First-principles data

| Compound | Symmetry | System | Functional | Remark | Spin density integrated over the atom's Voronoi cell [electrons] |
|---|---|---|---|---|---|
| 4H-silicon carbide | P6_3mc, No. 186 | chlorine-on-carbon substitution paired with a silicon-on-carbon antisite, 4H polytype, charge +2, spin 1/2, on the hexagonal site of C and the quasi-cubic site of C, about Cs symmetry, nucleus: Si with 3 C at 1.84 Å, 1 Cl at 2.54 Å and 3 Si at 2.62 to 2.64 Å, with the most spin | PBEsol on HSE06 geometries | - | 0.261 |
| monoclinic hafnium dioxide | P2_1/c, No. 14 | scandium-on-hafnium substitution paired with a tungsten-on-hafnium substitution, charge -1, spin 1, about C1 symmetry, nucleus: Hf with 7 O at 2.05 to 2.25 Å, 3.41 Å from the atom with the most spin | r2SCAN on HSE06 geometries | - | 0.006 |
| diamond cubic Si | Fd-3m | Ag on Si's site, charge +1, spin 1, about Cs symmetry, nucleus: Si with 3 Si at 2.33 to 2.36 Å and 1 Ag at 2.47 Å, 4.12 Å from the atom with the most spin, mean of 2 alike | PBEsol on HSE06 geometries | the ground state is unsure | 0.208 |